Simulation summary

InAlBSb₃ (010) surface in Imm2, #44, 6.2 Å film / r2SCAN meta-GGA (remark: doubtful) / WF: 4.78 eV
Ba₅Ta₄O₁₅ in P3̄m1, #164 / HSE06 hybrid DFT / calculated largest Eg near the Fermi energy: 4.589 eV / calculated gap between the highest occupied and lowest unoccupied levels: 4.589 eV; vs measured: band gap 3.9 eV (layered perovskite type, powder)